Simulation summary

At the r²SCAN level, the (102) surface of NiRh3Pt2 (space group P4/mmm) shows a work function φ of 5.0 eV. According to r²SCAN+rVV10, ScGe2VSe6 (space group Fdd2, no. 43) has a theoretical density of 4.93 g/cc, a ΔE vs. competing phases of 80 meV/atom, a cohesive energy of 4.15 eV atom⁻¹ and a DOS at the Fermi level of 0.08 per eV per atom.